| Compound | Space group | System | Method | Remark | Substitution energy [eV] |
|---|---|---|---|---|---|
| tetragonal Ag1 Ga1 Pd1 Pt1 | P4mm | Pb atom occupying a Ga lattice site (PbGa), 1/8 substitution | HSE | - | 2.37 |
| trigonal Nb1 S2 Se2 Sn1 | P-3m1 | In atom occupying a Sn lattice site (InSn), 1/4 substitution | HSE | doubtful: it includes the strain energy of another functional's geometry | 0.12 |
| 2H-silver aluminum oxide | - | Au atom occupying an Ag lattice site (AuAg), 1/8 substitution | optB86b-vdW | doubtful: it includes the strain energy of another functional's geometry | 0.18 |
| monoclinic Co3 Ge3 Pd1 Si1 | Cm | In atom occupying a Pd lattice site (InPd), 1/4 substitution | HSE | - | 2.09 |